Computed values

- α-alumina, point defect P(Al), C1-symmetric defect with net charge -4: DFT-r2SCAN bond length P-O (the shortest at the defect) 1.809 Å, net spin moment 0 μB